Calculated properties

Compound  Symmetry  Case  Method  Remark  Principal ¹¹B hyperfine value (smallest in size) [MHz]  Principal ¹¹B hyperfine value (middle in size) [MHz]  Principal ¹¹B hyperfine value (largest in size) [MHz]  Core-polarization part of the isotropic ¹¹B hyperfine coupling [MHz]
h-boron nitride  -  interstitial H adjacent to antisite N on the B sublattice, at the measured lattice, charge 0, spin 1/2, about Cs symmetry, nucleus: B with 3 N at 1.42 to 1.46 Å, 2.92 Å from the atom with the most spin, mean of 2 alike  DFT-HSE06  in a test radical the isotropic part was over 25% off the all-electron value  -0.74  -1.26  1.29  -0.61
MgO  Fm-3m  B on Mg's site next to Ti on Mg's site, charge +1, spin 1, about C1 symmetry, nucleus: B with 3 O at 1.39 to 1.40 Å and 3 Mg at 2.40 to 2.46 Å, part of the defect, 3.13 Å from the atom with the most spin  DFT-HSE06  in a test radical the isotropic part was over 25% off the all-electron value  6.19  6.80  9.06  -0.49